MS2 run on BiSbSe3, nanosheet, two layers, turned 180°, Se over a deeper Se (remark: doubtful) finished: VBM depth below vacuum = 5.5 eV
PBE+D3(BJ) run on InGaS2, nanosheet, two layers, turned 180°, S over Ga (remark: doubtful) finished: VBM depth below vacuum = 5.7 eV
LDA run on ZrS2, sheet, two layers, parallel, S over Zr finished: VBM depth below vacuum = 6.5 eV
PBE+D3(BJ) run on SnS2 (stannic sulfide), nanosheet, two layers, parallel, S over S finished: VBM depth below vacuum = 6.7 eV
PBE+D3(BJ) run on ScBiSe2Te, nanosheet, two layers, parallel, Te over Sc (remark: doubtful) finished: VBM depth below vacuum = 6.2 eV
HSE03 run on WSeTe, nanosheet, two layers, turned 180°, Se over a hollow (remark: doubtful) finished: VBM depth below vacuum = 4.3 eV
PBE+D3(BJ) run on Sb2Se2Te, nanosheet, two layers, parallel, Se over Se (remark: doubtful) finished: VBM depth below vacuum = 4.6 eV
r2SCAN+rVV10 run on WSTe, nanosheet, two layers, turned 180°, S over a hollow (remark: doubtful) finished: VBM depth below vacuum = 3.3 eV
HSEsol run on MoTe2, sheet, two layers, parallel, Te over Te finished: VBM depth below vacuum = 5.3 eV
HSE06 run on GaSe (gallium monoselenide), nanosheet, two layers, parallel, Se over Ga finished: VBM depth below vacuum = 5.9 eV
vdW-DF-cx run on InS, sheet, two layers, turned 180°, S over In finished: VBM depth below vacuum = 6.0 eV
LDA run on ScSbSeTe2, sheet (remark: doubtful) finished: VBM depth below vacuum = 5.9 eV
optB86b-vdW run on MoS2 (moly disulfide), nanosheet finished: VBM depth below vacuum = 6.1 eV
PBE+D3(BJ) run on CdInAlS4, nanosheet (remark: doubtful) finished: VBM depth below vacuum = 5.2 eV
r2SCAN+D3(BJ) run on InTe (indium(II) telluride), nanosheet finished: VBM depth below vacuum = 5.7 eV
PBE+D3(BJ) run on InGaSe2, nanosheet, two layers, turned 180°, Se over In (remark: doubtful) finished: VBM depth below vacuum = 5.8 eV
HSE06@PBE run on SnSe2 (stannic selenide), nanosheet finished: VBM depth below vacuum = 6.4 eV
PBE+D3(BJ) run on PtTe2 (platinum ditelluride), nanosheet, two layers, turned 180°, Te over Te finished: VBM depth below vacuum = 4.5 eV
HSE06@PBE run on Ga2TeSe, nanosheet (remark: doubtful) finished: VBM depth below vacuum = 5.8 eV
r2SCAN+rVV10 run on BiSbSeTe2, nanosheet (remark: doubtful) finished: VBM depth below vacuum = 5.3 eV
LDA run on BiSbSe2Te, nanosheet finished: VBM depth below vacuum = 5.8 eV
r2SCAN+D3(BJ) run on InGaTe2, sheet, two layers, turned 180°, Te over a hollow (remark: doubtful) finished: VBM depth below vacuum = 5.0 eV
LDA run on Bi2Se2Te, nanosheet, two layers, parallel, Se over Bi finished: VBM depth below vacuum = 5.8 eV
LDA run on PtO2 (platinic oxide), nanosheet, two layers, turned 180°, O over a deeper O finished: VBM depth below vacuum = 7.0 eV
rev-vdW-DF2 run on WS2 (tungsten(IV) sulfide), nanosheet, two layers, parallel, S over W (remark: doubtful) finished: VBM depth below vacuum = 5.5 eV
rev-vdW-DF2 run on WTe2 (tungsten(IV) telluride), nanosheet, two layers, parallel, Te over a hollow (remark: doubtful) finished: VBM depth below vacuum = 4.9 eV
r2SCAN run on PtS2, sheet, two layers, parallel, S over Pt finished: VBM depth below vacuum = 6.1 eV
LDA run on MoSe2, sheet, two layers, turned 180°, Se over a hollow finished: VBM depth below vacuum = 5.4 eV